NaPS2 [C2/c, #15], at the lattice parameters of NaAsS2 / DSH / computed smallest direct gap 2.053 eV
Cs2TiBr4Cl2 [I4/mmm], on the lattice of Rb2TiBr4Cl2 / GGA-PBEsol / static dielectric constant 8